Simulation summary

1. (10-10) CoPtCu4 surface in P-3m1, 9.0 Å thick film: LDA work function 4.92 eV
2. (11-20) Sc2SbSe surface in P-6m2, 3.9 Å thick film: HSE06 work function 4.17 eV
3. (010) Pd4Cu3In2 surface in C2/m, 6.0 Å thick film: HISS work function 4.63 eV
4. (10-10) ScCu3Ga2 surface in P6_3/mmc, 7.2 Å thick film: SOGGA work function 4.34 eV
5. (10-10) Mg5Bi surface in R32, 4.8 Å thick film: PBEsol work function 3.60 eV
6. HfPt2Cu, (100) thin film, t_film ≈ 8 Å, surface ∥ parent {110}_tet, Li replacing the outermost Cu: r2SCAN work function 4.26 eV
7. (110) Ru4AuAl5 surface in P4/mmm, 8.6 Å thick film: LDA work function 4.91 eV
8. (11-20) AuInSb surface in P3m1, 12.2 Å thick film: SOGGA work function 4.40 eV
9. (101) CaSc4Zn5 surface in P4/mmm, 13.2 Å thick film: PBEsol work function 3.46 eV
10. (110) L10 TaIr surface, 6.0 Å thick film: r2SCAN work function 4.77 eV
11. Sc4TiSb5 in I4/mmm, (100) surface, 8.1 Å film: r2SCAN work function 4.14 eV
12. NbW2 in P-3m1, (10-10) surface, 15.6 Å film: WC work function 4.27 eV